Crystal; Space group; System; Functional; Remark; Average Fermi velocity [10⁵ m/s]
Sc2IrSn; P4/mmm; -; HSE06; doubtful; 5.445
In3Sn; Pm-3m; -; r2SCAN; -; 10.10
ZnSbAs2; Cm; -; HSE06; doubtful; 8.720
Cd2AgZn; P4mm; at the lattice parameters of Au2AgZn; r2SCAN+SOC; doubtful; 12.62
Sc2AuIn; P4/mmm; pressure: 2 GPa; HSE06; doubtful; 6.171